r²SCAN gives La2TcO5 (I4/m) a mean La Bader volume of 18.2 Å^3, a mean Tc Bader volume of 12.3 Å^3 and a mean O Bader volume of 14.1 Å^3.
r²SCAN+U+rVV10 predicts that Rb3AgMn2Br8 (P-3m1) has a mean Rb Bader volume of 31.2 Å^3, a mean Ag Bader volume of 19.4 Å^3, a mean Mn Bader volume of 14.8 Å^3 and a mean Br Bader volume of 42.2 Å^3.
r²SCAN+rVV10 predicts that AgIn4SbSe8 (R3m) has a mean Ag Bader volume of 24.2 Å^3, a mean In Bader volume of 18.3 Å^3, a mean Sb Bader volume of 21.6 Å^3 and a mean Se Bader volume of 32.0 Å^3.
r²SCAN+rVV10 predicts that LaTaS4 (I41/amd) has a mean La Bader volume of 20.7 Å^3, a mean Ta Bader volume of 14.7 Å^3 and a mean S Bader volume of 33.2 Å^3.
r²SCAN predicts that Cu2HgSiTe2S2 (C2) has a mean Cu Bader volume of 15.4 Å^3, a mean Hg Bader volume of 26.1 Å^3, a mean Si Bader volume of 11.4 Å^3, a mean Te Bader volume of 33.7 Å^3 and a mean S Bader volume of 25.4 Å^3.
r²SCAN predicts that CaGa3CmO7 (P2_1) has a mean Ca Bader volume of 13.0 Å^3, a mean Ga Bader volume of 8.8 Å^3, a mean Bader volume per curium atom of 17.5 Å^3 and a mean O Bader volume of 15.1 Å^3.
r²SCAN gives Ca2Ir3O9 (Im-3) a mean Ca Bader volume of 13.4 Å^3, a mean Ir Bader volume of 11.5 Å^3 and a mean O Bader volume of 13.3 Å^3.
r²SCAN gives CuCdAlS3 (Cm) a mean Cu Bader volume of 14.1 Å^3, a mean Cd Bader volume of 19.6 Å^3, a mean Al Bader volume of 5.4 Å^3 and a mean S Bader volume of 27.9 Å^3.
r²SCAN+rVV10 gives Rb2YBiSe4 (P2/m) a mean Rb Bader volume of 28.3 Å^3, a mean Y Bader volume of 15.6 Å^3, a mean Bi Bader volume of 23.8 Å^3 and a mean Se Bader volume of 37.8 Å^3.
r²SCAN predicts that AgIn5Ga2 (Cmcm) has a mean Ag Bader volume of 20.9 Å^3, a mean In Bader volume of 25.4 Å^3 and a mean Ga Bader volume of 19.5 Å^3.
r²SCAN predicts that strontium orthostannate (Pbam) has a mean Sr Bader volume of 16.4 Å^3, a mean Sn Bader volume of 10.9 Å^3 and a mean O Bader volume of 15.0 Å^3.
r²SCAN predicts that Y3ZrFe8 (R3m) has a mean Y Bader volume of 14.9 Å^3, a mean Zr Bader volume of 15.9 Å^3 and a mean Fe Bader volume of 16.7 Å^3.
r²SCAN predicts that LaCo3Ni2 (P6/mmm) has a mean La Bader volume of 19.1 Å^3, a mean Co Bader volume of 13.6 Å^3 and a mean Ni Bader volume of 12.9 Å^3.
r²SCAN predicts that Sc2MgPd4Al (R-3m) has a mean Sc Bader volume of 10.2 Å^3, a mean Mg Bader volume of 5.8 Å^3, a mean Pd Bader volume of 23.8 Å^3 and a mean Al Bader volume of 9.7 Å^3.
r²SCAN gives thiogallate-type cadmium thioaluminate a mean Cd Bader volume of 19.9 Å^3, a mean Al Bader volume of 5.2 Å^3 and a mean S Bader volume of 32.2 Å^3.
r²SCAN predicts that ScTi5Co6 (Immm) has a mean Sc Bader volume of 9.9 Å^3, a mean Ti Bader volume of 10.1 Å^3 and a mean Co Bader volume of 17.3 Å^3.
r²SCAN predicts that Tl2MgF4 (I4/mmm) has a mean Tl Bader volume of 27.4 Å^3, a mean Mg Bader volume of 4.4 Å^3 and a mean F Bader volume of 13.8 Å^3.
r²SCAN predicts that LiLaNiSn (F-43m) has a mean Li Bader volume of 3.6 Å^3, a mean La Bader volume of 22.8 Å^3, a mean Ni Bader volume of 19.5 Å^3 and a mean Sn Bader volume of 32.0 Å^3.
r²SCAN+rVV10 gives Cs2DyTmSe4 (P2/m) a mean Cs Bader volume of 36.3 Å^3, a mean Dy Bader volume of 16.6 Å^3, a mean Tm Bader volume of 15.5 Å^3 and a mean Se Bader volume of 36.5 Å^3.
r²SCAN+rVV10 gives Ba4BiSbO (Cmcm) a mean Ba Bader volume of 29.6 Å^3, a mean Bi Bader volume of 60.7 Å^3, a mean Sb Bader volume of 58.6 Å^3 and a mean O Bader volume of 17.3 Å^3.
r²SCAN predicts that MgHfCu2 (Fm-3m) has a mean Mg Bader volume of 5.5 Å^3, a mean Hf Bader volume of 15.6 Å^3 and a mean Cu Bader volume of 20.7 Å^3.
r²SCAN+U+rVV10 gives TlAgMnBr6 (P312) a mean Tl Bader volume of 21.1 Å^3, a mean Ag Bader volume of 18.3 Å^3, a mean Mn Bader volume of 12.3 Å^3 and a mean Br Bader volume of 33.4 Å^3.
r²SCAN predicts that Sc8As3Se4S (R-3m) has a mean Sc Bader volume of 11.2 Å^3, a mean As Bader volume of 29.4 Å^3, a mean Se Bader volume of 29.6 Å^3 and a mean S Bader volume of 26.0 Å^3.
r²SCAN gives Y2MgGeC (P4/mmm) a mean Y Bader volume of 16.1 Å^3, a mean Mg Bader volume of 6.7 Å^3, a mean Ge Bader volume of 40.6 Å^3 and a mean C Bader volume of 21.8 Å^3.